{"formula": "NiAs-type AlAs", "sg": "P6_3/mmc, #194", "xc": "PBEsol", "remark": "doubtful", "D(E) averaged from about 0.4 eV below to about 0.4 eV above EF [states/eV per atom]": 0.284}
{"formula": "Ge2Mg", "sg": "R-3m, #166", "xc": "HSEsol+SOC", "D(E) averaged from about 0.4 eV below to about 0.4 eV above EF [states/eV per atom]": 0.220}
{"formula": "HfIn6Sc4Ti", "sg": "I4/mmm, #139", "case": "+2.25% biaxial strain in the (001) plane", "xc": "LDA+SOC", "D(E) averaged from about 0.4 eV below to about 0.4 eV above EF [states/eV per atom]": 0.940, "maximum spin magnetic moment on a single atom [μB]": 0.008}
{"formula": "In3Al3N5As", "sg": "P3m1", "xc": "PBEsol", "D(E) averaged from about 0.4 eV below to about 0.4 eV above EF [states/eV per atom]": 0.157}
{"formula": "Y6Zn3AlGa2", "sg": "Immm", "case": "+3.6% uniaxial strain along [001], other dimensions held", "xc": "PBEsol", "D(E) averaged from about 0.4 eV below to about 0.4 eV above EF [states/eV per atom]": 0.653, "E(ε) − E(0) [meV atom⁻¹]": 11.27, "uniaxial tensile stress (negative in compression) [GPa]": 4.414}
{"formula": "AsGa4N2Sb", "sg": "Pmm2, #25", "xc": "SCAN", "D(E) averaged from about 0.4 eV below to about 0.4 eV above EF [states/eV per atom]": 0.175}
{"formula": "Ge3Pb2Si3", "sg": "Pm, #6", "xc": "HSE12s+SOC", "D(E) averaged from about 0.4 eV below to about 0.4 eV above EF [states/eV per atom]": 0.052}
{"formula": "La3Sb4Sc4Y", "sg": "I4mm, #107", "xc": "rev-vdW-DF2", "D(E) averaged from about 0.4 eV below to about 0.4 eV above EF [states/eV per atom]": 1.187}